low-density amorphous InGaZnO4 (4.75 g/cm³), O atom (bonded to 1 Ga and 3 Zn at 1.96 to 2.08 Å), quenched sample no. 4, free of defects by r²SCAN with semicore states (remark: such values missed their lab check; a learned potential made the glass) => quadrupole coupling C_Q of ¹⁷O 1.61 MHz